r²SCAN run on AlIr2Mg2 [Immm, No. 71] finished: N(E) within ~0.4 eV of EF = 0.375 states/eV per atom